DFT results

* ZnAuF6 in P21/c, 197Au Mössbauer spectrum: r2SCAN Mössbauer quadrupole splitting of gold -2.43 mm/s, gold electric field gradient (V_zz) -22.9 ×10²¹ V/m²
* Si2Te in Cmcm, holes in the valence band: HSE06 + SOC Seebeck coefficient at 300 K and a carrier concentration of 1e+18 cm⁻³ 1 μV K⁻¹
* NbSe5 in Cmcm: r2SCAN+rVV10 daylight transmittance of a 10 nm film 48 %
* orthorhombic W3Y2O12, Nb substituting for W, 8d site (0.14, 0.11, 0.38), growth conditions most favorable to the defect: r2SCAN with HSE06 band edges formation energy at the VBM for charge state +2 0.47 eV, formation energy at the VBM for charge state 0 3.34 eV, formation energy at the VBM for charge state -1 4.85 eV
* PdIr2RuLa8 in P2/m: r2SCAN iridium electric field gradient (V_zz) -15.0 ×10²¹ V/m², EFG asymmetry parameter η at the Ir site 0.95
* Fe7Y2 in R-3m: r2SCAN + SOC anisotropy constant K -0.53 MJ/m³, MCA energy -0.066 meV per magnetic atom
* MnCe3Na4S8 in R-3m: r2SCAN manganese electric field gradient (V_zz) 0.77 ×10²¹ V/m², EFG asymmetry parameter η at the Mn site 0.00, Mn quadrupolar coupling constant C_Q (absolute value) 6.14 MHz, maximum manganese nuclear quadrupole resonance (NQR) frequency 1.84 MHz
* Au2Pd5La4 in P2/m: r2SCAN gold electric field gradient (V_zz) 30.5 ×10²¹ V/m², EFG asymmetry parameter η at the Au site 0.49, Au quadrupolar coupling constant C_Q (absolute value) 403 MHz, maximum gold nuclear quadrupole resonance (NQR) frequency 210 MHz